DFT results

Task: estimate the r2SCAN result for CrZn2Al [#123].
Answer: minimum Cr–Zn interatomic distance 2.70 Å and minimum Zn–Al interatomic distance 2.70 Å